Simulation summary

With DFT-r2SCAN, we obtain for TaNb2N3 [P-6m2] (+3% biaxial strain in the (0001) plane, other dimensions held) a mean density of states in a window of roughly ±0.2 eV centred on E_F of 0.069 states/eV per atom, an energy relative to the unstrained structure of 47.08 meV/atom and a ⟨σ_∥⟩ (tension positive) of 21.85 GPa. With DFT-r2SCAN, we obtain for CuBiF4 [Cmmm] a wavenumber of the lowest-lying optical phonon at the Brillouin zone centre (negative if imaginary) of -110.8 cm^-1.